Relaxed structures from a DFT study of interstitial O near the interface of amorphous HfO2 on amorphous SiO2

They can include metastable forms and reference structures, such as a clean host or a free molecule. Learned potentials proposed many of the starting structures, and made any amorphous part.

A periodic cell (Hf40O151Si35, charge -1, net moment 1 μB), relaxed in r2SCAN:
226
Lattice="11 0 0 0 11 0 0 0 24.3671" pbc="T T T"
O 7.116 3.662 0.118
Hf 8.077 7.354 0.086
Si 8.076 2.309 0.167
Hf 3.288 10.67 0.273
O 0.805 8.604 0.468
O 1.252 3.241 0.567
O 7.091 1.141 0.774
Hf 4.368 7.546 0.933
O 9.407 2.748 1.021
Hf 10.648 4.623 1.102
O 8.807 5.73 1.196
O 6.287 8 1.232
O 1.555 0.205 1.297
Hf 10.797 10.204 1.265
O 9.088 8.662 1.385
Hf 7.35 10.085 1.488
O 3.977 0.773 1.877
O 3.481 9.232 1.904
O 9.131 0.149 1.994
Hf 2.255 2.058 2.084
O 4.126 3.234 2.35
O 0.584 5.92 2.315
O 3.386 6.655 2.448
Hf 5.672 1.864 2.593
O 7.441 2.796 2.748
Hf 7.782 4.809 2.794
O 5.964 10.805 2.893
O 0.311 1.678 3.029
O 0.235 9.06 2.967
Hf 9.344 1.905 3.142
O 9.81 4.138 3.107
O 5.802 5.317 3.244
Hf 1.698 7.624 3.281
O 7.681 9.171 3.313
O 1.8 3.655 3.394
Hf 9.39 8.168 3.445
Hf 3.756 4.883 3.521
Hf 3.812 10.433 3.555
O 8.193 6.548 3.833
O 2.627 1.021 3.973
Hf 0.262 5.042 4.354
O 8.38 0.574 4.453
O 5.371 1.738 4.537
O 10.951 7.111 4.521
O 2.832 8.792 4.469
O 2.146 6.003 4.592
O 7.567 4.27 4.813
Hf 1.175 2.121 4.992
Hf 6.952 10.018 4.962
O 4.952 10.084 5.141
O 9.984 2.536 5.213
Hf 6.503 6.129 5.153
O 3.89 3.946 5.31
O 9.257 8.901 5.371
O 4.506 6.338 5.476
O 6.404 8.093 5.537
O 0.335 0.326 5.597
O 1.225 3.996 5.826
O 9.985 5.393 6.043
Hf 9.325 0.657 6.223
Hf 4.506 2.238 6.243
Hf 4.304 8.357 6.177
Hf 8.634 3.914 6.455
Hf 10.085 7.434 6.481
O 2.498 1.734 6.593
Hf 2.759 5.28 6.579
O 7.548 10.689 6.81
O 7.316 5.528 6.889
O 3.056 9.84 7.001
Hf 1.158 10.296 7.082
O 8.304 2.049 7.177
O 0.69 8.317 7.218
O 4.981 0.596 7.4
O 5.911 2.934 7.548
O 3.165 7.094 7.487
O 8.544 7.711 7.747
O 10.22 10.683 7.827
O 1.127 5.681 7.924
O 5.144 8.774 7.939
O 3.379 3.852 7.962
O 0.172 2.91 8.154
Hf 6.788 1 8.266
O 8.849 4.238 8.529
Hf 2.005 2.333 8.565
O 5.434 5.774 8.602
O 1.759 0.281 8.722
Hf 7.602 6.021 8.837
Hf 3.911 10.544 8.817
Hf 1.702 7.425 8.999
Hf 10.812 4.62 9.161
O 9.671 6.51 9.183
Hf 5.135 3.878 9.257
Hf 4.787 7.505 9.435
O 3.734 1.664 9.515
O 3.095 8.822 9.535
O 8.498 1.024 9.626
O 6.019 10.521 9.585
O 0.347 8.875 9.78
Hf 10.136 10.674 9.807
O 6.817 7.576 9.916
O 6.145 2.199 10.071
O 3.211 6.346 10.13
O 6.947 4.564 10.177
O 1.482 3.594 10.322
Hf 8.104 2.914 10.481
O 0.763 6.151 10.511
O 8.97 9.263 10.699
O 0.049 0.951 10.929
O 9.924 3.756 10.883
Hf 10.231 7.566 10.917
Hf 6.957 9.395 10.95
O 4.055 3.89 11.051
O 4.993 8.508 11.34
O 3.834 10.822 11.372
Hf 4.247 1.843 11.498
Hf 2.474 5.163 11.53
Hf 0.309 2.653 11.837
O 8.811 6.59 11.965
O 7.249 10.876 12.204
Si 4.088 9.5 12.257
O 2.412 2.026 12.409
O 8.067 2.367 12.361
O 0.277 7.804 12.566
O 5.565 1.778 12.938
Si 7.094 1.247 13.024
O 0.939 4.409 12.993
O 7.124 8.234 13.005
O 2.812 8.821 12.988
O 3.368 5.98 13.122
Si 8.251 7.082 13.365
O 5.094 9.848 13.52
O 0.28 1.957 13.729
Si 1.814 1.517 13.865
O 1.909 10.949 14.043
Si 10.95 7.63 14.118
Si 6.07 8.75 14.182
O 9.561 4.201 14.276
O 7.592 5.908 14.257
O 9.348 7.842 14.3
Si 0.153 4.617 14.433
Si 2.182 9.419 14.367
Si 4.241 6.112 14.455
O 5.257 7.399 14.508
O 7.508 0.977 14.572
O 5.005 4.683 14.67
O 0.327 6.192 14.724
O 0.831 8.731 14.897
O 2.749 2.229 14.95
Si 8.331 4.788 15.169
O 7.015 9.451 15.306
O 3.245 9.326 15.576
Si 7.7 10.894 15.728
O 7.168 3.822 15.784
O 0.652 3.911 15.802
O 3.404 6.32 15.851
Si 5.556 3.946 16.008
O 9.261 10.91 16.21
O 4.91 2.483 16.316
Si 3.358 2.045 16.431
O 9.096 5.455 16.423
O 0.315 1.476 16.851
O 3.054 0.561 16.965
Si 3.356 9.987 17.034
O 6.949 0.336 17.087
Si 0.868 3.003 17.109
O 5.044 4.845 17.283
Si 4.162 6.219 17.281
Si 10.015 0.681 17.429
O 2.466 2.995 17.399
O 5.261 7.384 17.524
O 4.852 9.909 17.528
Si 8.914 5.745 17.984
O 2.457 9.138 18.065
O 9.145 1.838 18.2
O 7.607 6.6 18.21
Si 6.198 10.421 18.162
O 3.067 6.489 18.445
O 0.126 3.531 18.455
O 10.194 6.578 18.485
Si 6.427 7.554 18.628
O 6.991 9.071 18.588
O 10.374 10.597 18.583
O 8.68 4.371 18.796
Si 9.665 3.128 19.045
Si 2.607 7.911 19.115
O 5.946 0.299 19.477
O 1.175 7.701 19.754
Si 10.65 7.259 19.868
O 5.921 7.112 20.103
Si 9.881 10.215 20.084
O 9.806 8.605 20.209
O 3.646 8.356 20.29
O 8.418 10.818 20.401
Si 6.995 0.527 20.671
O 9.671 2.857 20.651
O 7.181 2.116 20.81
O 10.476 6.154 21.044
Si 4.745 7.514 21.144
O 10.936 10.866 21.131
Si 8.369 2.85 21.621
O 3.989 6.209 21.729
O 7.846 4.321 22.03
O 6.322 10.937 22
O 5.44 8.449 22.284
O 1.089 7.46 22.519
Si 0.451 0.271 22.603
O 1.011 1.81 22.604
Si 10.716 6.534 22.608
O 5.251 4.151 22.717
O 2.652 4.029 22.777
Si 3.921 5.07 22.903
O 1.756 10.219 22.925
O 8.592 2.028 23.006
Si 6.138 9.721 23.018
O 9.477 7.412 23.105
Si 6.731 4.598 23.185
Si 2 2.737 23.526
Si 1.638 8.602 23.481
O 10.9 5.29 23.618
O 6.764 6.14 23.571
O 7.524 9.346 23.773
O 10.431 10.926 23.774
O 3.214 8.536 23.86
O 3.099 1.707 24.129
O 3.961 5.855 24.306
O 5.233 10.243 24.26

A periodic cell (Hf40O151Si35, charge -1, net moment 1 μB), relaxed in r2SCAN:
226
Lattice="11 0 0 0 11 0 0 0 24.3671" pbc="T T T"
O 7.07 3.675 0.064
Si 8.03 2.352 0.167
Hf 8.115 7.332 0.152
Hf 3.378 10.769 0.154
O 1.326 3.222 0.528
O 0.84 8.748 0.516
O 7.054 1.224 0.869
Hf 4.398 7.61 0.875
O 9.367 2.772 1.026
Hf 10.678 4.586 1.112
O 1.713 0.282 1.183
O 6.321 7.992 1.228
O 8.829 5.754 1.367
O 9.092 8.691 1.396
Hf 10.888 10.424 1.361
Hf 7.315 10.066 1.462
O 4.026 0.892 1.812
O 3.471 9.253 1.838
O 9.057 0.134 1.952
Hf 2.273 2.087 2.075
O 0.719 5.849 2.247
O 3.526 6.696 2.441
O 4.198 3.361 2.506
Hf 5.694 1.938 2.65
O 0.226 1.35 2.816
O 7.434 2.965 2.873
O 5.875 10.786 2.877
O 0.295 9.144 2.953
Hf 9.311 1.868 3.074
Hf 7.974 4.919 3.106
O 9.9 4.091 3.162
Hf 1.717 7.629 3.182
O 7.625 9.172 3.301
O 1.558 3.433 3.405
Hf 9.429 8.311 3.41
O 6.044 5.479 3.533
Hf 3.758 10.428 3.462
Hf 4.073 5.08 3.673
O 2.604 1.001 3.906
O 8.421 6.665 4.152
O 8.248 0.604 4.348
Hf 0.445 4.999 4.304
O 0.014 7.12 4.386
O 2.802 8.754 4.427
O 2.267 5.965 4.546
O 5.442 1.685 4.595
Hf 6.714 10.126 4.812
Hf 1.207 1.994 5.008
O 10.104 2.296 5.113
O 7.829 4.39 5.2
O 4.727 10.176 5.156
O 3.944 3.878 5.313
O 9.42 9.109 5.299
O 6.204 8.219 5.397
Hf 6.681 6.266 5.512
O 4.57 6.307 5.556
O 0.39 0.157 5.655
O 1.335 3.9 5.814
Hf 9.314 0.315 6.041
O 10.241 5.317 5.976
Hf 4.192 8.365 6.148
Hf 9.953 7.323 6.244
Hf 4.508 2.164 6.296
Hf 9.138 3.603 6.487
O 2.496 1.656 6.609
Hf 2.809 5.186 6.603
O 7.422 10.565 6.668
O 8.12 6.973 6.961
O 8.447 1.802 7.097
O 6.501 5.078 7.207
O 0.521 8.07 7.215
O 2.91 9.808 7.173
Hf 0.968 10.072 7.191
O 4.978 0.462 7.405
O 3.054 7.081 7.392
O 5.981 2.653 7.618
O 9.939 10.37 7.767
O 3.483 3.706 7.918
O 5.1 8.672 7.92
O 0.043 2.984 7.981
O 1.268 5.484 8.055
Hf 6.873 0.831 8.16
O 8.888 4.33 8.304
Hf 1.859 2.284 8.504
O 1.122 0.374 8.727
O 5.338 5.793 8.747
Hf 7.635 6.001 8.768
Hf 4.014 10.461 8.861
Hf 1.719 7.345 8.967
Hf 5.223 3.802 9.172
Hf 10.762 4.644 9.194
O 9.618 6.478 9.251
O 3.485 1.416 9.469
Hf 4.814 7.541 9.536
O 8.46 0.983 9.625
O 3.112 8.774 9.593
O 6.068 10.404 9.557
O 0.388 8.842 9.706
Hf 10.218 10.682 9.745
O 6.911 7.592 9.855
O 7.035 4.434 10.037
O 3.228 6.337 10.143
O 6.002 2.111 10.192
O 1.392 3.513 10.267
O 0.77 6.116 10.535
Hf 8.005 2.74 10.608
O 9.047 9.284 10.707
O 9.821 3.649 10.829
O 4.015 3.82 10.895
Hf 10.254 7.561 10.909
Hf 7.054 9.372 10.981
O 10.861 0.908 11.107
Hf 4.22 1.794 11.424
O 5.089 8.469 11.416
O 3.903 10.754 11.368
Hf 2.476 5.101 11.478
Hf 0.263 2.634 11.857
O 8.854 6.62 12.022
O 7.178 10.914 12.183
Si 4.159 9.473 12.302
O 2.377 2.019 12.362
O 7.89 2.396 12.507
O 0.305 7.844 12.56
O 5.4 1.713 12.994
O 0.922 4.401 12.967
O 2.879 8.789 13.02
Si 6.935 1.215 13.099
O 3.39 5.9 13.065
O 7.194 8.279 13.059
Si 8.314 7.119 13.425
O 5.134 9.847 13.576
Si 1.834 1.518 13.845
O 0.296 1.949 13.758
O 1.987 10.95 14.029
Si 0.008 7.65 14.115
Si 6.089 8.723 14.223
O 9.567 4.218 14.266
O 7.635 5.961 14.325
O 9.414 7.878 14.349
Si 0.164 4.624 14.419
Si 4.249 6.073 14.404
O 5.264 7.36 14.436
Si 2.247 9.421 14.382
O 7.374 0.903 14.623
O 5.034 4.662 14.646
O 0.366 6.197 14.699
O 2.766 2.257 14.918
O 0.896 8.735 14.909
Si 8.359 4.798 15.196
O 6.989 9.386 15.404
O 3.303 9.328 15.603
O 7.184 3.836 15.798
O 0.651 3.914 15.791
O 3.409 6.311 15.792
Si 7.625 10.86 15.801
Si 5.567 3.953 16.005
O 4.912 2.497 16.319
O 9.186 10.925 16.265
Si 3.357 2.064 16.405
O 9.155 5.413 16.457
O 3.055 0.575 16.925
O 0.276 1.48 16.855
O 6.842 0.33 17.131
Si 0.85 3.004 17.1
Si 3.32 10.003 17.062
Si 4.167 6.248 17.227
O 5.036 4.865 17.262
O 2.45 2.991 17.383
O 5.292 7.396 17.439
Si 9.979 0.698 17.456
O 4.752 9.891 17.712
Si 8.936 5.753 18.006
O 2.344 9.168 18.04
O 9.116 1.861 18.225
O 7.627 6.622 18.161
Si 6.139 10.417 18.238
O 0.114 3.539 18.448
O 3.076 6.551 18.385
O 10.205 6.591 18.525
Si 6.429 7.557 18.578
O 6.98 9.078 18.593
O 10.352 10.621 18.612
O 8.681 4.399 18.844
Si 9.66 3.145 19.065
Si 2.592 7.949 19.087
O 5.919 0.29 19.559
O 1.205 7.68 19.798
Si 10.67 7.267 19.907
O 5.899 7.103 20.041
Si 9.869 10.229 20.113
O 3.666 8.422 20.222
O 9.834 8.619 20.24
O 8.393 10.8 20.428
Si 6.995 0.546 20.719
O 9.684 2.861 20.67
O 7.192 2.134 20.811
O 10.502 6.169 21.089
Si 4.745 7.562 21.083
O 10.894 10.906 21.167
Si 8.375 2.867 21.632
O 3.956 6.284 21.675
O 7.861 4.346 22.016
O 6.346 10.992 22.079
O 5.471 8.488 22.217
Si 0.454 0.334 22.615
O 1.02 1.871 22.558
O 5.248 4.239 22.643
O 1.094 7.484 22.605
O 2.646 4.104 22.729
Si 10.733 6.548 22.653
Si 3.914 5.146 22.847
O 1.756 10.276 22.891
O 8.567 2.034 23.019
Si 6.197 9.704 23.013
Si 6.728 4.639 23.152
O 9.492 7.412 23.153
Si 2.057 2.768 23.45
Si 1.638 8.682 23.511
O 10.88 5.281 23.649
O 6.8 6.169 23.57
O 10.482 0.046 23.839
O 3.238 8.624 23.799
O 7.579 9.316 23.755
O 3.22 1.733 23.904
O 3.96 5.93 24.249
O 5.332 10.181 24.318

A periodic cell (Hf40O151Si35, charge +1, net moment 1 μB), relaxed in r2SCAN:
226
Lattice="11 0 0 0 11 0 0 0 24.3671" pbc="T T T"
O 7.03 3.789 0.077
Si 7.949 2.448 0.174
Hf 8.049 7.403 0.177
Hf 3.349 10.799 0.18
O 1.2 3.249 0.545
O 0.959 8.607 0.801
O 6.944 1.359 0.903
Hf 4.386 7.603 0.885
O 9.277 2.859 1.066
Hf 10.591 4.615 1.113
O 1.645 0.24 1.242
O 6.284 8.073 1.265
O 9.022 8.803 1.427
Hf 7.231 10.155 1.437
Hf 10.756 10.504 1.435
O 8.749 5.884 1.506
O 3.509 9.332 1.822
O 3.943 0.979 1.857
O 8.937 0.259 1.951
Hf 2.157 2.069 2.057
O 0.75 5.835 2.209
O 3.457 6.785 2.465
O 4.207 3.487 2.634
Hf 5.624 2.036 2.668
O 0.124 1.339 2.805
O 5.801 10.885 2.819
Hf 1.506 7.751 2.913
O 7.356 3.072 2.986
O 0.096 9.272 3.034
Hf 9.241 1.98 3.097
O 9.852 4.144 3.201
Hf 7.943 5.021 3.231
O 1.478 3.382 3.418
O 7.52 9.303 3.354
Hf 3.696 10.453 3.447
Hf 9.283 8.381 3.457
O 6.066 5.61 3.648
Hf 4.097 5.249 3.73
O 2.502 0.98 3.921
O 10.969 7.103 4.24
Hf 0.51 4.986 4.251
O 2.541 8.84 4.328
O 8.197 0.727 4.359
O 8.426 6.695 4.374
O 5.36 1.524 4.656
O 2.294 5.951 4.679
Hf 6.617 10.448 4.756
Hf 1.125 1.923 5.05
O 4.706 9.868 5.082
O 10.024 2.344 5.168
O 7.659 4.433 5.449
O 4.67 6.718 5.422
O 9.438 9.098 5.367
O 4.129 4.076 5.451
O 6.793 8.365 5.489
O 0.278 0.178 5.816
O 1.343 3.82 5.811
Hf 6.627 6.234 5.789
O 10.312 5.231 5.904
Hf 9.206 0.403 6.097
Hf 9.927 7.216 6.112
Hf 3.676 8.394 6.07
Hf 4.465 2.241 6.364
O 2.463 1.659 6.623
Hf 9.125 3.666 6.609
Hf 2.682 5.062 6.648
O 7.262 10.775 6.63
O 6.781 8.181 6.817
O 8.325 6.472 7.09
O 0.503 7.921 7.118
O 8.403 1.883 7.173
O 2.626 9.765 7.33
O 3.102 6.927 7.441
Hf 0.644 9.976 7.356
O 4.867 0.562 7.488
O 5.933 2.88 7.614
O 4.873 8.747 7.755
O 9.663 10.352 7.823
O 10.995 3.04 7.991
O 3.421 3.636 7.981
O 5.87 5.748 8.016
O 1.228 5.425 8.099
Hf 6.757 0.999 8.231
Hf 1.793 2.192 8.526
O 8.796 4.173 8.568
O 0.805 0.445 8.757
Hf 1.654 7.331 8.854
Hf 3.993 10.334 8.91
Hf 7.825 6.001 9.007
Hf 4.887 7.354 9.231
Hf 5.1 4.002 9.264
Hf 10.806 4.559 9.315
O 9.805 6.419 9.368
O 3.307 1.233 9.494
O 0.385 8.891 9.511
O 6.061 10.406 9.527
O 3.164 8.463 9.618
O 8.393 1.144 9.667
O 6.913 7.631 9.685
Hf 9.995 10.841 9.8
O 3.818 5.775 9.91
O 5.941 2.194 10.057
O 6.847 4.642 10.229
O 1.369 3.466 10.295
Hf 7.951 2.928 10.611
O 1.095 6.252 10.566
O 9.027 9.247 10.666
Hf 10.391 7.68 10.924
O 3.978 3.612 11.013
O 9.828 3.664 10.969
Hf 7.003 9.326 10.981
O 10.762 0.859 11.244
O 5.106 8.277 11.239
O 3.889 10.537 11.229
Hf 4.173 1.627 11.39
Hf 2.599 5.039 11.485
O 8.972 6.628 11.919
Hf 0.27 2.577 11.957
O 7.303 10.897 12.1
Si 4.172 9.252 12.172
O 2.36 1.852 12.343
O 7.792 2.44 12.465
O 0.338 7.965 12.588
O 5.387 1.519 12.915
Si 6.96 1.163 13.04
O 1.056 4.332 12.982
O 3.497 5.882 13.013
O 7.261 8.195 12.976
O 2.929 8.656 13.013
Si 8.398 7.051 13.349
O 5.223 9.702 13.36
O 0.349 1.891 13.833
Si 1.88 1.413 13.87
O 2.036 10.844 14.012
Si 0.061 7.642 14.139
Si 6.16 8.65 14.148
O 7.718 5.85 14.179
O 9.67 4.159 14.268
O 9.454 7.807 14.327
Si 0.263 4.582 14.432
Si 4.33 6.018 14.388
O 5.362 7.288 14.413
Si 2.34 9.329 14.386
O 7.428 0.866 14.555
O 5.08 4.594 14.616
O 0.446 6.166 14.623
O 2.835 2.186 14.893
O 0.992 8.662 14.962
Si 8.421 4.751 15.153
O 7.036 9.359 15.306
O 3.441 9.28 15.568
O 7.242 3.798 15.761
O 0.735 3.915 15.823
O 3.473 6.277 15.756
Si 7.653 10.832 15.753
Si 5.623 3.905 15.989
O 4.965 2.451 16.305
O 9.197 10.908 16.27
Si 3.411 2.005 16.393
O 9.153 5.457 16.407
O 0.295 1.463 16.843
O 3.091 0.509 16.879
O 6.806 0.274 17.044
Si 3.363 9.94 17.045
Si 0.903 2.967 17.119
O 5.089 4.833 17.229
Si 4.209 6.211 17.21
O 2.505 2.922 17.378
O 5.321 7.367 17.445
Si 10.005 0.68 17.459
O 4.746 9.85 17.794
Si 8.95 5.743 17.976
O 2.342 9.085 17.958
O 9.145 1.832 18.247
O 7.645 6.6 18.205
Si 6.161 10.398 18.217
O 3.096 6.5 18.355
O 0.163 3.494 18.469
O 10.227 6.56 18.516
Si 6.446 7.545 18.597
O 7.01 9.067 18.585
O 10.398 10.613 18.62
O 8.713 4.367 18.779
Si 2.594 7.9 19.045
Si 9.691 3.129 19.068
O 5.991 0.331 19.501
O 1.221 7.636 19.795
Si 10.676 7.257 19.892
O 5.898 7.117 20.067
Si 9.897 10.219 20.113
O 3.652 8.41 20.18
O 9.842 8.61 20.218
O 8.44 10.828 20.442
Si 7.034 0.577 20.685
O 9.683 2.909 20.69
O 7.205 2.167 20.807
O 10.48 6.203 21.115
Si 4.718 7.581 21.077
O 10.927 10.846 21.204
Si 8.36 2.925 21.635
O 3.912 6.324 21.708
O 6.35 0.022 22.031
O 7.824 4.403 22.014
O 5.414 8.536 22.217
O 0.966 1.831 22.619
O 5.209 4.279 22.641
Si 0.407 0.289 22.669
Si 10.649 6.587 22.674
O 1.019 7.503 22.743
O 2.585 4.122 22.763
Si 3.864 5.167 22.859
Si 6.156 9.758 22.978
O 8.526 2.112 23.05
Si 6.684 4.712 23.137
O 1.691 10.234 23.067
O 9.432 7.478 23.186
Si 1.968 2.797 23.479
O 6.75 6.245 23.576
O 10.734 5.304 23.667
Si 1.622 8.634 23.683
O 3.235 8.612 23.849
O 7.518 9.366 23.767
O 10.405 10.976 23.871
O 3.118 1.792 24.027
O 3.923 5.924 24.283
O 5.3 10.293 24.277

A periodic cell (Hf40O151Si35), relaxed in r2SCAN:
226
Lattice="11 0 0 0 11 0 0 0 24.3671" pbc="T T T"
Hf 8.073 7.404 0.066
Si 8.056 2.355 0.208
O 7.096 3.7 0.158
Hf 3.266 10.741 0.308
O 1.209 3.266 0.548
O 0.814 8.624 0.453
O 7.101 1.201 0.909
Hf 4.348 7.592 0.954
O 9.373 2.803 1.08
Hf 10.679 4.674 1.095
O 8.803 5.769 1.196
O 6.271 8.042 1.246
Hf 10.81 10.221 1.219
O 1.521 0.283 1.339
O 9.061 8.703 1.396
Hf 7.324 10.088 1.51
O 3.954 0.843 1.918
O 3.393 9.258 1.92
O 9.188 0.178 2.018
Hf 2.28 2.192 2.115
O 0.584 6.011 2.285
O 4.27 3.274 2.428
O 3.442 6.707 2.52
Hf 5.705 1.885 2.708
Hf 7.854 4.916 2.799
O 7.447 2.908 2.926
O 5.843 10.755 2.911
O 0.242 9.096 2.965
O 0.348 1.862 3.118
Hf 9.321 1.914 3.147
O 1.952 3.925 3.171
O 9.824 4.195 3.157
Hf 1.672 7.638 3.279
O 7.651 9.234 3.333
O 5.948 5.321 3.446
Hf 9.388 8.276 3.475
Hf 3.84 4.934 3.587
Hf 3.693 10.466 3.557
O 8.219 6.636 3.873
O 2.584 1.087 3.989
Hf 0.378 5.02 4.299
O 8.239 0.586 4.394
O 10.877 7.091 4.516
O 2.75 8.801 4.521
O 5.408 1.655 4.65
O 2.162 6.051 4.67
Hf 6.684 10.137 4.858
O 7.994 4.474 5.022
Hf 1.097 1.884 5.121
O 9.985 2.277 5.247
O 4.699 10.181 5.233
O 3.894 3.878 5.324
Hf 6.601 6.226 5.308
O 6.176 8.19 5.357
O 9.284 8.969 5.414
O 4.549 6.287 5.524
O 1.291 3.829 5.683
O 0.312 0.099 5.79
Hf 9.218 0.307 6.142
O 6.985 4.125 6.053
O 10.223 5.267 6.088
Hf 4.177 8.343 6.137
Hf 4.476 2.207 6.354
Hf 9.904 7.25 6.41
Hf 9.075 3.596 6.618
Hf 2.782 5.174 6.572
O 2.479 1.65 6.684
O 7.318 10.621 6.719
O 7.963 6.631 6.907
O 8.389 1.801 7.207
O 0.573 7.987 7.207
O 2.826 9.774 7.314
Hf 0.868 10.008 7.37
O 4.928 0.539 7.506
O 3.182 7.015 7.452
O 5.896 2.815 7.714
O 9.809 10.282 7.832
O 5.109 8.722 7.902
O 10.997 3.038 7.958
O 3.434 3.718 7.953
O 1.285 5.455 8.021
Hf 6.787 0.936 8.262
O 5.656 5.741 8.337
Hf 1.838 2.266 8.55
O 8.793 4.232 8.521
O 0.914 0.466 8.777
Hf 7.69 6.002 8.861
Hf 1.769 7.309 8.919
Hf 4.035 10.377 8.928
O 9.733 6.558 9.044
Hf 10.792 4.64 9.205
Hf 5.117 3.94 9.261
Hf 4.877 7.397 9.376
O 3.382 1.327 9.509
O 3.184 8.607 9.645
O 0.457 8.89 9.596
O 6.106 10.427 9.588
O 8.449 1.108 9.686
O 6.946 7.594 9.794
Hf 10.091 10.819 9.791
O 3.432 6.053 9.991
O 5.976 2.172 10.151
O 6.897 4.591 10.209
O 1.367 3.516 10.273
O 0.87 6.16 10.498
Hf 7.984 2.908 10.614
O 9.052 9.281 10.667
Hf 10.339 7.638 10.821
O 9.842 3.717 10.897
O 3.982 3.725 11.005
Hf 7.049 9.344 11
O 10.814 0.896 11.229
O 5.114 8.349 11.313
O 3.934 10.64 11.297
Hf 4.209 1.709 11.425
Hf 2.523 5.079 11.497
O 8.902 6.613 11.831
Hf 0.257 2.636 11.913
Si 4.18 9.34 12.221
O 7.286 10.886 12.179
O 2.368 1.944 12.349
O 7.867 2.426 12.481
O 0.318 7.853 12.501
O 5.42 1.602 12.959
O 1.016 4.376 12.987
O 3.458 5.918 13.039
O 7.226 8.194 12.976
O 2.893 8.728 12.981
Si 6.981 1.191 13.073
Si 8.354 7.021 13.272
O 5.19 9.736 13.462
O 0.331 1.962 13.811
Si 1.856 1.477 13.853
O 1.995 10.905 13.997
O 7.68 5.82 14.112
Si 0.03 7.616 14.062
O 9.423 7.765 14.243
Si 6.16 8.664 14.173
O 9.655 4.17 14.268
Si 2.268 9.379 14.344
Si 0.243 4.596 14.444
Si 4.308 6.042 14.399
O 5.358 7.303 14.458
O 7.422 0.907 14.601
O 5.052 4.607 14.617
O 0.432 6.181 14.656
O 2.815 2.209 14.906
O 0.902 8.708 14.859
Si 8.389 4.758 15.119
O 7.072 9.372 15.312
O 3.337 9.286 15.549
O 7.224 3.797 15.738
O 0.717 3.934 15.839
O 3.462 6.283 15.78
Si 7.706 10.839 15.752
Si 5.609 3.903 15.973
O 9.273 10.923 16.196
O 4.965 2.442 16.295
Si 3.408 2.011 16.394
O 9.098 5.488 16.372
O 0.337 1.469 16.846
O 3.084 0.521 16.899
Si 3.382 9.951 17.016
O 6.958 0.264 17.112
Si 0.919 2.982 17.125
O 5.089 4.822 17.228
Si 4.2 6.192 17.228
Si 10.035 0.678 17.424
O 2.522 2.948 17.381
O 5.293 7.357 17.502
O 4.841 9.875 17.608
Si 8.934 5.737 17.949
O 2.438 9.097 18.003
O 9.179 1.825 18.224
O 7.617 6.561 18.221
Si 6.205 10.379 18.208
O 3.087 6.462 18.377
O 0.186 3.493 18.485
O 10.205 6.577 18.462
Si 6.436 7.514 18.636
O 7.001 9.031 18.627
O 10.38 10.579 18.568
O 8.733 4.354 18.748
Si 9.707 3.119 19.059
Si 2.62 7.877 19.06
O 5.971 0.282 19.507
O 1.204 7.648 19.727
Si 10.668 7.25 19.846
O 5.917 7.075 20.11
Si 9.901 10.213 20.076
O 3.659 8.343 20.23
O 9.846 8.605 20.204
O 8.441 10.811 20.427
Si 7.023 0.536 20.691
O 9.678 2.887 20.677
O 7.207 2.126 20.815
O 10.479 6.166 21.044
Si 4.745 7.533 21.13
O 10.967 10.879 21.108
Si 8.372 2.872 21.644
O 3.977 6.257 21.765
O 6.342 10.993 22.039
O 7.836 4.337 22.061
O 5.435 8.505 22.25
O 1.091 7.511 22.499
Si 0.464 0.301 22.578
O 1.024 1.84 22.584
Si 10.723 6.58 22.595
O 5.237 4.19 22.748
O 2.639 4.078 22.796
Si 3.91 5.115 22.93
O 1.771 10.265 22.938
Si 6.113 9.763 23.026
O 8.566 2.058 23.051
O 9.479 7.453 23.099
Si 6.719 4.627 23.21
Si 1.986 2.775 23.521
Si 1.657 8.64 23.469
O 10.907 5.35 23.629
O 6.761 6.172 23.59
O 10.433 10.958 23.745
O 7.499 9.381 23.793
O 3.226 8.578 23.864
O 3.09 1.769 24.159
O 3.949 5.894 24.343
O 5.214 10.285 24.28
